Computed values

[PBEsol] LiNbWO6 (space group P-421m), (100) surface, 9.4 Å film: IP = 7.66 eV
[LDA] ScNaS2(11-20) slab (space group R-3m), 5.6 Å film: IP = 4.97 eV